Compound; Space group; System; Functional; Remark; Result
hydrogen interstitial in low-density a-InGaZnO4 with a density of 5.24 g cm⁻³; -; 168-atom sample no. 5; HISS; "a learned potential made the glass; the activation energy is too high, to judge by measurements"; long-range migration barrier from the lowest-energy site, charge state +1 1.45 eV
H2S adsorbed on fluorinated monoclinic ZrO2(001), with 7.5 bridging F per nm²; -; coverage 0.93 per nm², intact; r²SCAN+rVV10; -; "distortion energy of the surface on adsorption 0.15 eV; E_def(adsorbate) 0.01 eV; interaction energy between the distorted adsorbate and distorted surface -1.03 eV; nonlocal dispersion contribution to the adsorption energy -0.19 eV; change in vibrational zero-point energy (ZPE) due to adsorption 0.09 eV; largest harmonic wavenumber of the adsorbed species 2678 cm-1"
La–Os pair (neutral atoms, isolated); -; lowest electronic state found, relative to the separate atoms; scalar-relativistic PBE0; "not checked against measurements; lacks spin-orbit coupling, which matters here"; "interatomic potential at 1.1 Å 192.1 eV; interatomic potential at 1.2 Å 116.6 eV; interatomic potential at 1.3 Å 69.70 eV; interatomic potential at 1.4 Å 40.25 eV; interatomic potential at 1.5 Å 21.69 eV; interatomic potential at 1.6 Å 10.07 eV"
wurtzite BeO; P63mc; interstitial Cl; DD-RSH-CAM; -; minimum Cl–O interatomic distance in charge state +3 1.54 Å
La2O3(0001) (hexagonal, hydroxylated, 10.0 OH/nm²); -; "surface O atom (bonded to H and 2 La; accepting an H bond from O; level with the surface's top heavy atom)"; PBEsol ΔSCF on r²SCAN+rVV10 geometries; "its lab check passed, but had no case like this; one of several forms of this termination; the surface is metastable, as it has a lower form; the substrate's O line converged slowly; a little less sure, as it converged slowly"; O 1s binding energy shift relative to the substrate peak 1.89 eV
amorphous In-Ga-Zn-O (In:Ga:Zn = 1:1:4); -; "O atom (bonded to 4 Zn; 3.42 Å from the defect) at an O vacancy (charge +2; the missing O was bonded to 1 In, 1 Ga and 2 Zn; nearest metals Zn at 1.7 Å, Zn at 2.1 Å, Ga at 2.3 Å, In at 2.7 Å and Zn at 3.1 Å)"; HSE06 on r²SCAN geometries; "such values missed their lab check; a learned potential made the glass"; oxygen-17 quadrupolar coupling C_Q 2.60 MHz
gas-phase EI fragmentation InBr3(CO) + e⁻ → [InBr2(CO)]⁺ + Br + 2e⁻; -; -; ωB97M-V//ωB97X-D3(BJ); not checked against measurements; 0 K thermochemical limit for the reaction 10.67 eV
HfO2:(Y,Ta) in the polar Pca2₁ phase, on 3.12% and 3.12% of cation sites respectively; -; stress-free, one quasi-random Hf30YTaO64 cell, uniform polarization reversal with the polar and spacer layers swapping roles; r²SCAN; "not checked against measurements; another path to the same state is lower"; transition-state energy for polarization switching, relative to the initial polar state 58.5 meV per formula unit
gas-phase reaction ReO3Et → ReO3 + Et; -; -; a collision-limit estimate on ωB97M-V//PBE0-D3(BJ); not checked against measurements; "upper bound on log10(k∞/s⁻¹) at 200 °C -15.6; upper bound on log10(k∞/s⁻¹) at 300 °C -9.5; upper bound on log10(k∞/s⁻¹) at 400 °C -5.2"
hydroxylated monoclinic HfO2(-111) surface (2.3 terminal OH/nm², 2.3 bridging OH/nm²); -; "Hf atom (in C2H7HfO3; bonded to 3 O, and to 2 O of the surface) of the adsorbed product of the step O-Hf(OMe)3* + H2O → O-Hf(OH)(OMe)2* + MeOH (earlier: Hf(OMe)4 monomer binds at O-H and loses OMe as MeOH), coverage 0.76 per nm²"; r²SCAN+rVV10; the product may have lower forms; "smallest bond length d(Hf–O) 1.94 Å; Hf-O bond length (max) 2.06 Å; shortest Hf(adsorbate)–O(surface) bond length 1.92 Å; largest Hf(adsorbate)–O(surface) bond distance 2.12 Å; perpendicular height above the outermost heavy atom of the adsorbate-free substrate 0.8 Å"
pristine Ru(0001); -; "reaction Ru(dmpd)2 → C14H21Ru* + H* (by C-H scission; Ru(dmpd)2 = bis(2,4-dimethylpentadienyl)ruthenium) at a full inhibitor layer of acetylacetone (enol) (bound by Hacac → C5H7O2* + ½ H2; 2.5 per nm²), 1.57 nm² cell"; rev-vdW-DF2//r²SCAN+rVV10; "not checked against measurements; an unconfirmed saddle; the inhibitors move aside, over an unknown barrier"; "TS energy relative to separated reactants 0.64 eV; surface reaction barrier starting from the adsorbed state 1.37 eV; transition-state energy difference between the inhibited and uninhibited surfaces (inhibited − uninhibited, each at its best site) 3.60 eV"
bare Mo(110); -; "Mo(CO)6 adsorbed on a full inhibitor layer of hexafluoroacetylacetone (enol) (bound by Hhfac → C5HO2F6* + ½ H2; 2.6 per nm²), less one molecule per cell,, 1.54 nm² cell"; transition-state theory on r²SCAN+rVV10; "not checked against measurements; with estimated vibrations"; "molecular desorption activation energy from the local Arrhenius slope at 250 °C 1.07 eV; log10 of the desorption prefactor of the molecularly adsorbed species in s⁻¹ at 250 °C 19.1; log10 of the rate constant for non-dissociative desorption in s⁻¹ at 150 °C 6.4; log10 of the rate constant for non-dissociative desorption in s⁻¹ at 250 °C 8.8; log10 of the rate constant for non-dissociative desorption in s⁻¹ at 350 °C 10.4"
Cl-passivated Si(001)-(2×1) with one P atom immediately below the reaction site; -; reaction SiCl2(g) + Cl* → SiCl3* (insertion in a surface bond) at a surface Si atom, 2.36 nm² cell; r²SCAN+rVV10; not checked against measurements; "adsorption energy before reaction, E(adsorbed) − E(separated) -0.31 eV; reaction energy with the separated reactants as the zero of energy, to the product -1.51 eV"
GaCl2⁻ + H dissociation channel of electron attachment to an isolated GaHCl2 molecule; -; -; CCSD(T)//ωB97X-D3(BJ); not checked against measurements; 0 K thermochemical limit for the reaction 0.23 eV
N2H4/TiN(100) with mixed N/Ti termination; -; -; rev-vdW-DF2; -; "minimum bond length from adsorbed-species nitrogen to surface titanium 2.42 Å; adsorbate N–H bond length 1.03 Å; nitrogen–nitrogen bond length in the adsorbate 1.45 Å"
gaseous Si(NMe2)3(OiPr); -; name: tris(dimethylamino)(isopropoxy)silane; binary-encounter-Bethe (BEB) theory on Hartree-Fock orbitals with an ωB97M-V threshold; not checked against measurements; "electron-impact ionisation rate coefficient for Maxwellian electrons at kT = 2 eV 8.3e-16 m³/s; electron-impact ionisation rate coefficient for Maxwellian electrons at kT = 3 eV 6.1e-15 m³/s; electron-impact ionisation rate coefficient for Maxwellian electrons at kT = 5 eV 4e-14 m³/s; electron-impact ionisation rate coefficient for Maxwellian electrons at kT = 10 eV 2.2e-13 m³/s"